First-principles data

Crystal; System; Theory; Remark; Log10 of the rate constant in cm³ molecule⁻¹ s⁻¹ (100 °C, high-pressure limit); Log10 of the rate constant in cm³ molecule⁻¹ s⁻¹ (200 °C, high-pressure limit); Log10 of the rate constant in cm³ molecule⁻¹ s⁻¹ (300 °C, high-pressure limit); Log10 of the rate constant in cm³ molecule⁻¹ s⁻¹ (400 °C, high-pressure limit)
addition reaction OsO4 + SiH4 → OsH(O)3(SiH3O) in the gas phase; -; transition-state theory with Eckart tunneling on PBE0-D3(BJ)//ωB97X-D3(BJ); "not checked against measurements; may be far slower at low pressure"; -30.6; -26.7; -24.1; -22.3
the gas-phase ligand exchange SiH2Cl2 + BH3 → SiH3Cl + BH2Cl; -; transition-state theory with Eckart tunneling on r²SCAN-D4//ωB97X-D3(BJ); not checked against measurements; -17.8; -16.9; -16.2; -15.8
the gas-phase reaction MoO2Br2 + Si(OOH)(OSiH3)3 → MoO2(OOSi(OSiH3)3)Br + HBr; "second reactant: a molecular model of a hydroperoxide; surface modeled: silica"; transition-state theory with Eckart tunneling on ωB97M-V//ωB97X-D3(BJ); "not checked against measurements; another of the model's groups binds in the highest saddle, which may lie too low"; -21.2; -20.3; -19.7; -19.2
the gas-phase protolysis ScCp3 + HCOOH → Sc(HCOO)Cp2 + CpH; -; transition-state theory with Eckart tunneling on PBE0-D3(BJ)//ωB97X-D3(BJ); "the same calculation in ωB97M-V missed its lab check on rates; overstated, as the saddle lies below the reactants"; -9.4; -9.4; -9.6; -9.9